Within RPBE, Nb$_2$ZrC$_3$(010) surface [No. 71] (remark: on (010), N next to Zr, H to C and Zr) is found to have an E$_a$(NH$_3$(g) dissociative adsorption, RPBE) of 0.59 eV, a dissociation barrier of adsorbed NH$_3$ (RPBE) of 1.11 eV and an E$_{TS}$ for NH$_3$ dissociation in RPBE of 0.59 eV.
Within RPBE, the (001) surface of La22YThOTe46 [P1] (remark: on the OTe11 side of (001), N next to La, H to La and O) is found to have an E$_a$(NH$_3$(g) dissociative adsorption, RPBE) of 0.52 eV, a dissociation barrier of adsorbed NH$_3$ (RPBE) of 1.26 eV and an E$_{TS}$ for NH$_3$ dissociation in RPBE of 0.52 eV.
GaZnCa$_2$(011) surface [No. 26] was studied in RPBE (remark: on the second side of (011), N next to Ca, H to Ca and Ga), where its E$_a$(NH$_3$(g) dissociative adsorption, RPBE) equals 0.27 eV, its dissociation barrier of adsorbed NH$_3$ (RPBE) equals 0.91 eV, its E$_{TS}$ for NH$_3$ dissociation in RPBE equals 0.27 eV and its final-state energy E$_{FS}$ for NH$_3$ dissociation (adjacent fragments, RPBE) equals -1.07 eV.